Simulation summary

Bi5Al2O12 (space group C2/m) by r2SCAN meta-GGA → shear modulus 49.5 GPa, Young modulus 132 GPa, Poisson's ratio 0.33, crystallographic density D_x 8.57 g cm⁻³, modulus of hydrostatic compression 130 GPa, universal anisotropy 0.93
Ti2Mo4Sn3C3 (space group C2/c) by r2SCAN meta-GGA → occupation n_3d per Ti atom 2.9, barycentre of the filled part of the Ti 3d band referenced to the Fermi energy -2.82 eV, occupation n_4d per Mo atom 5.2, barycentre of the filled part of the Mo 4d band referenced to the Fermi energy -3.34 eV, occupation n_5s per Sn atom 1.4, barycentre of the filled part of the Sn 5s band referenced to the Fermi energy -8.03 eV